Simulation summary

Formula	Symmetry	Case	Theory	Result	measured
gallium orthovanadate	P2/c	-	hybrid DFT (HSE06)	computed electronic band gap 2.82 eV	-
NaP4N7	C2/c	-	hybrid DFT (HSE06)	volume per atom 11.0 Å³/atom	-
R-diniobium pentoxide	-	temperature: 300	hybrid DFT (HSE06)	c-axis lattice thermal conductivity at room temperature from the Boltzmann transport equation with HSE06 10.65 W/mK	Nb2O5 (amorphous): thermal conductivity 1.1 W/(m K) (film, 298 K, after heating to 500 C, picosecond thermoreflectance)
Mn$_3$Pd$_7$ intermetallic	C2/m	-	DFT (r2SCAN)	volume per atom 14.9 Å³/atom	-
strontium ruthenium tantalum oxide Sr$_2$RuTaO$_6$	P2$_1$/c	-	DFT (r2SCAN)	highest zone-centre vibrational wavenumber excluding the longitudinal-optical (LO) shift 831 cm⁻¹	-
rock-salt SrTe	Fm-3m	-	r2SCAN+rVV10	formation energy per atom -2.04 eV/atom	-
chalcopyrite copper aluminium ditelluride	-	-	a model fitted to full electron-phonon transport (PBEsol, on bands fitted to HSE06's, with spin-orbit coupling)	maximum p-type power factor 21 μW/(cm K²)	-
ScTaPt$_6$ intermetallic	P4/mmm	-	DFT (r2SCAN)	total magnetic moment per atom 0.00 Bohr magnetons per atom	-
CaAl$_2$Se$_2$S$_2$	R-3m	-	r2SCAN+rVV10	shear modulus μ 19 GPa; Young's modulus (Y) 48 GPa	-
yttrium aluminum oxide Y$_3$AlO$_6$	Cmc2$_1$	-	HSE06, with r2SCAN's spin-orbit correction	computed band gap energy E$_g$ of the photodiode material 6.10 eV	-
AuZn2	I4/mmm	-	DFT (r2SCAN)	volume per atom 15.3 Å³/atom	-
SrCoGa4	Pmma	-	r2SCAN with the coupling to phonons	γ (r2SCAN, with SOC correction if any) 7.30 mJ/(mol K²)	-